Task: estimate the rev-vdW-DF2 result for ZrCl (R-3m).
Answer: closest Cl-Zr contact 2.635 Å and closest Zr–Zr separation 3.082 Å

Task: estimate the r2SCAN result for interstitial Cl diffusion in zirconium nitride (ZrN) (Fm-3m, cubic) (at the rate-limiting saddle point for three-dimensional migration, Cl adjacent to 4 Zr and 4 N, host N shifted off the lattice sites, while at equilibrium Cl replaces one N and pushes it out).
Answer: closest Cl-Zr contact 2.28 Å, closest Cl-N contact 2.28 Å and off-centre distance of chlorine from the closest ideal nitrogen site (vacated) 1.30 Å